DFT results

Q: What does LAK ΔSCF on r²SCAN geometries give for an O atom (of a hydroxyl; neighbours In at 2.10 Å (which has 5 O), In at 2.10 Å (6 O); H at 0.990 Å; 0.99 Å from the defect) at interstitial H (charge +1; as a hydroxyl; nearest metals Ga at 2.5 Å, In at 2.7 Å, In at 2.7 Å, In at 2.8 Å and Zn at 3.1 Å) in low-density non-crystalline InGaZnO4 (mass density 5.53 g/cm³) (remark: a learned potential made the glass; without the cell's charged background, about 0.2 eV higher per unit of positive charge)?
A: The O 1s core-level binding energy shift relative to the O average in the defect-free film is 1.00 eV.

Task: estimate the HSE06 ΔSCF on r²SCAN geometries result for the O atom (of those within 4 Å) whose 1s level changes most at an O vacancy holding two H (charge 0) in amorphous indium gallium zinc oxide with an atomic ratio of In:Ga:Zn = 4:2:3 (remark: not checked against measurements; a learned potential made the glass).
Answer: average O 1s chemical shift from the mean oxygen binding energy in the defect-free film (5 sites) -0.45 eV, O 1s chemical shift with respect to the average O 1s binding energy in the defect-free film, lowest of 5 sites -0.74 eV, highest O 1s core-level shift among 5 sites, relative to the mean O 1s binding energy of the defect-free film 0.04 eV and 1σ of the O 1s CLS (N = 5 sites) 0.35 eV

Task: estimate the HSE06 ΔSCF on r²SCAN+rVV10 geometries result for an O atom (in C2H3O2; bonded to C; accepting 3 H bonds from O) of reacted acetic acid (split into C2H3O2 (on Hf) and H (on O)) on hydroxylated monoclinic HfO2(-111), with 2.3 terminal OH, 2.3 bridging OH and 2.3 H2O per nm² (coverage 0.76 per nm²) (remark: not checked against measurements; other products may be lower).
Answer: O 1s binding energy shift relative to O bonded to C in gas-phase AcOH -1.56 eV

Q: What does HSE06 ΔSCF give for an O atom (bonded to 1 C at 1.37 Å and 1 Si at 1.66 Å with an angle of 114°; bonded to the added C; 2.8 Å into the amorphous SiO2 from the interface) at interstitial C (charge +2; 3.9 Å into the amorphous SiO2 from the interface) in a stack of SiO2/4H-SiC(11-20) interface (remark: atoms' shifts narrowly missed their lab check; one small model of the interface; includes a wider rearrangement of the stack; not converged with the cell's size)?
A: The O 1s BE shift vs. the same atom without the defect is 0.78 eV.

Q: What does LAK ΔSCF on r²SCAN geometries give for an O atom (of a hydroxyl; neighbours Zn at 2.02 Å (which has 4 O), In at 2.13 Å (5 O), In at 2.52 Å (6 O); H at 1.014 Å; 1.01 Å from the defect) at interstitial H (charge +1; as a hydroxyl; nearest metals Zn at 2.5 Å, In at 2.5 Å, Ga at 2.6 Å, Zn at 2.7 Å and Zn at 3.0 Å) in amorphous indium gallium zinc oxide with an atomic ratio of In:Ga:Zn = 5:1:6 (remark: a learned potential made the glass; includes a lasting rearrangement of the glass; without the cell's charged background, about 0.2 eV higher per unit of positive charge)?
A: The O 1s core-level binding energy shift relative to the O average in the defect-free film is 1.29 eV.

Q: What does r²SCAN ΔSCF give for F on O's site in rutile SnO2 (P42/mnm) (charge +1, atom: O with 3 Sn at 2.04 to 2.11 Å and 1 F at 2.60 Å, 2.6 Å from the defect) (remark: such values missed their lab check)?
A: The O 1s core-level shift relative to the perfect crystal is 0.72 eV, the initial-state contribution to the O 1s core-level shift relative to the perfect crystal is 0.73 eV and the final-state term of the O 1s CLS (referenced to the defect-free bulk) is -0.01 eV.

Q: What does PBEsol ΔSCF on HSE06 geometries give for an O atom (bonded to 2 Si at 1.62 to 1.64 Å with an angle of 138°; 2.7 Å from the defect's centre; 0.5 Å into the Si from the interface) at interstitial H (charge +1; 2.5 Å into the Si from the interface) in a stack of SiO2-covered Si(001) (model #2) (remark: atoms' shifts narrowly missed their lab check; one small model of the interface)?
A: The O 1s BE shift vs. the same atom without the defect is 0.56 eV, the O 1s chemical shift due to initial-state effects, relative to the same atom in the defect-free system is 0.63 eV and the final-state term of ΔEB(O 1s) relative to the same atom in the defect-free model is -0.07 eV.

Q: What does PBEsol ΔSCF on HSE06 geometries give for an O atom (bonded to 3 Al at 1.79 to 2.02 Å; 2.0 Å from the defect's centre; 4.1 Å into the amorphous Al2O3 from the interface at the Ga face (0001) of Al0.25Ga0.75N) at an O vacancy (charge 0; 4.8 Å into the amorphous Al2O3 from the interface at the Ga face (0001) of Al0.25Ga0.75N) in a stack of Al2O3 on Al0.25Ga0.75N(0001) (remark: atoms' shifts narrowly missed their lab check; one small model of the interface; the glass has partly ordered; atoms move off their sites)?
A: The O 1s chemical shift from the average binding energy in the bulk-like region of the amorphous Al2O3 in the absence of the defect is -0.64 eV, the initial-state (IS) core-level shift ΔEIS of O 1s, with the mean binding energy inside the defect-free amorphous Al2O3 taken as zero is -0.34 eV and the final-state shift ΔEFS(O 1s) vs. the mean line inside a-Al2O3 without the defect is -0.30 eV.

Q: What does r²SCAN ΔSCF give for a pair made of the silicon vacancy and a substitutional oxygen impurity at the carbon site (V_Si–O_C) in 4H-SiC (4H polytype, charge -2, on the Si site with 4 C at 1.88 to 1.89 Å and the C site with 4 Si at 1.88 to 1.90 Å, atom: O with 3 Si at 1.83 Å, part of the defect) (remark: such values missed their lab check)?
A: The O 1s core-level binding energy shift relative to substitutional O on the C site in charge state +2 is -1.75 eV, the O 1s BE shift due to initial-state effects, relative to the O-on-C defect at q = +2 is -2.35 eV and the O 1s XPS shift due to final-state effects (referenced to oxygen substituting for carbon in the +2 charge state) is 0.60 eV.

Q: What does HSE06 ΔSCF on r²SCAN geometries give for an O atom (of a hydroxyl; neighbours Ga at 2.01 Å (which has 5 O), Ga at 2.12 Å (6 O), In at 2.26 Å (5 O); H at 0.989 Å; 0.99 Å from the defect) at interstitial H (charge +1; as a hydroxyl; nearest metals Ga at 2.4 Å, Ga at 2.5 Å, Ga at 2.6 Å, Ga at 2.6 Å and In at 2.7 Å) in amorphous indium gallium zinc oxide with an atomic ratio of In:Ga:Zn = 1:4:1 (remark: a learned potential made the glass; without the cell's charged background, about 0.2 eV higher per unit of positive charge)?
A: The O 1s core-level binding energy shift relative to the O average in the defect-free film is 1.53 eV.

Task: estimate the PBEsol ΔSCF on HSE06 geometries result for an O atom (bonded to 2 Si at 1.59 to 1.74 Å with an angle of 125°; 3.4 Å from the defect's centre; 1.4 Å into the amorphous SiO2 from the interface) at an O vacancy with added F (charge -1; 3.8 Å into the amorphous SiO2 from the interface) in a stack of SiO2/Si0.75Ge0.25(001) system with the in-plane lattice parameter fixed to that of Si (remark: atoms' shifts narrowly missed their lab check; one small model of the interface; the alloy is an ordered stand-in).
Answer: O 1s chemical shift from the average binding energy in the bulk-like region of the amorphous SiO2 in the absence of the defect -1.92 eV, initial-state (IS) core-level shift ΔEIS of O 1s, with the mean binding energy inside the defect-free amorphous SiO2 taken as zero -0.73 eV and final-state shift ΔEFS(O 1s) vs. the mean line inside a-SiO2 without the defect -1.19 eV

Q: What does LAK ΔSCF on r²SCAN geometries give for an O atom (neighbours Ga at 1.84 Å (which has 5 O), Ga at 1.88 Å (5 O), Ga at 1.95 Å (4 O); 2.47 Å from the defect) at an O vacancy holding one H (charge -1; as H on metal; the missing O was bonded to 3 Ga; nearest metals Ga at 2.1 Å, Ga at 2.2 Å, Ga at 2.3 Å, Ga at 3.1 Å and Ga at 3.7 Å) in amorphous ternary oxide containing indium and gallium in a mole ratio of 1 to 5 (remark: not checked against measurements; a learned potential made the glass; metals trap two of the electrons, and in HSE06 such forms are almost never as stable as charge +1; includes a lasting rearrangement of the glass; without the cell's charged background, about 0.2 eV higher per unit of positive charge)?
A: The O 1s core-level binding energy shift relative to the O average in the defect-free film is -0.05 eV.

Task: estimate the r²SCAN ΔSCF result for an O atom (neighbours Zn at 1.98 Å (which has 4 O), In at 2.06 Å (5 O), In at 2.10 Å (5 O); 2.53 Å from the defect) at an O vacancy (charge 0; the missing O was bonded to 2 In and 2 Zn; nearest metals In at 2.0 Å, Zn at 2.0 Å, Zn at 2.1 Å, In at 2.4 Å and Zn at 3.4 Å) in amorphous ternary oxide containing indium and zinc in a mole ratio of 1 to 2 (remark: not checked against measurements; a learned potential made the glass; it may ionize in a larger cell).
Answer: O 1s core-level binding energy shift relative to the O average in the defect-free film -0.17 eV

Q: What does HSE06 ΔSCF on r²SCAN geometries give for the oxygen vacancy (V_O) in rhombohedral perovskite LaAlO3 (charge +2, atom: O with 2 Al at 1.77 to 1.89 Å and 4 La at 2.58 to 2.87 Å, 3.8 Å from the defect) (remark: such values missed their lab check)?
A: The O 1s core-level shift relative to the perfect crystal is 0.68 eV.

Q: What does PBEsol ΔSCF on r²SCAN+rVV10 geometries give for an O atom (in CO; bonded to C) of reacted COS (split into CO (on Ru) and S (on Al and Ru)) on bare RuAl(110) (coverage 1.00 per nm²) (remark: not checked against measurements; other products may be lower)?
A: The O 1s binding energy shift relative to O bonded to C in gas-phase COS (work function of the adsorbate-free surface added) is -3.82 eV.

Task: estimate the r²SCAN ΔSCF result for an O atom (neighbours In at 2.00 Å (which has 4 O), In at 2.03 Å (5 O), In at 2.19 Å (5 O); 3.04 Å from the defect) at an O vacancy (charge +2; the missing O was bonded to 1 In and 2 Zn; nearest metals In at 2.4 Å, Zn at 2.4 Å, Zn at 2.7 Å, In at 3.6 Å and In at 3.7 Å) in amorphous ternary oxide containing indium and zinc in a mole ratio of 5 to 1 (remark: not checked against measurements; a learned potential made the glass; without the cell's charged background, about 0.2 eV higher per unit of positive charge).
Answer: O 1s core-level binding energy shift relative to the O average in the defect-free film 0.58 eV